First-principles data

Formula	Space group	Theory	f-electron excitation energy to the unoccupied bands in the Hubbard-I approximation [eV]
hexagonal BFe₄Tm	No. 191	GGA-PBEsol	3.9